When Fe<sub>6</sub>ZrGe<sub>6</sub> [No. 191] is calculated with DFT-PBE, the energy of formation is -0.27 eV/atom. When MnBe<sub>2</sub>MgTe<sub>4</sub> [No. 121] is calculated with r2SCAN+rVV10, the largest atomic moment is 4.34 μB, the magnetisation is 0.00 T and the lead of parallel spins over the best other order is -8.7 meV per magnetic atom. We ran DFT-HSE06 on ZnAl2TiN4 [R3m] and found that its calculated band gap is 2.24 eV. We ran r2SCAN linear response on RuKF<sub>4</sub> [No. 63] and found that its magnon bandwidth by linear response is 65 meV, its Curie-Weiss temperature by linear response is -128 K and its magnon speed by linear response is 36.2 km/s. We ran DFT-r2SCAN on Pt<sub>4</sub>LaB [No. 191] and found that its energy of formation is -0.89 eV/atom. When WB [No. 187] is calculated with DFT-PBE, the shear modulus is 91 GPa and the Young's modulus is 246 GPa. Experimentally, WB (β, orthorhombic Bf CrB-type, Cmcm) has a Young's modulus of 608 GPa. When TcFeK<sub>2</sub>S<sub>4</sub> [No. 93] is calculated with r2SCAN+rVV10, the calculated band gap is 0.00 eV. When VBiO<sub>4</sub> [No. 13] is calculated with DFT-PBE, the energy of formation is -1.86 eV/atom. When TlCdO2Cl [Pmmn] is calculated with rev-vdW-DF2, the energy of formation is -0.89 eV/atom. We ran DFT-r2SCAN on VNi4Si [Pmn21] and found that its energy of formation is -0.34 eV/atom. We ran HSEsol on Al<sub>2</sub>CuPN<sub>4</sub> [No. 121] and found that its calculated least direct gap is 4.06 eV and its density is 4.34 g/cm³. We ran DFT-r2SCAN on MnLiP [No. 129] and found that its energy of formation is -0.76 eV/atom.